Simulation summary

optB88-vdW//rev-vdW-DF2 run on Ru(dmpd)2 adsorbed on Ru(0001) precovered with 3.8 NH per nm², 1.59 nm² cell, dmpd: 2,4-dimethylpentadienyl (remark: the same calculation in rev-vdW-DF2 missed its lab check on clean surfaces) finished: Ead (negative = bound) = -0.74 eV
rev-vdW-DF2 run on adsorbed CH3 on the aluminum-terminated (110) surface of Al3Ta already bearing 2.9 C2H5 per square nanometer, 1.4 nm² cell (remark: this method missed its lab check on clean surfaces) finished: Ead (negative = bound) = -1.96 eV, change in E_ads with respect to the pristine surface (positive = less strongly bound) = 0.17 eV
RPBE//rev-vdW-DF2 run on H2O adsorbed on Rh(211) with an Cl precoverage of 5.6 nm⁻², 1.07 nm² cell (remark: the same calculation in rev-vdW-DF2 missed its lab check on clean surfaces) finished: Ead (negative = bound) = -0.20 eV, change in E_ads with respect to the pristine surface (positive = less strongly bound) = 0.03 eV
optB88-vdW//rev-vdW-DF2 run on cyclo[C(CH3)(SiI3)CHCHCHCH] in the adsorbed state on the (210) facet of HfSi terminated by silicon (Miller indices for b < c < a) (remark: the same calculation in rev-vdW-DF2 missed its lab check; an adsorbate has partly split; some starts fell apart, so it may be short-lived) finished: Ead (negative = bound) = -2.47 eV, energy of formation from CH4(g), SiH4(g), HI(g) and H2(g) = 1.82 eV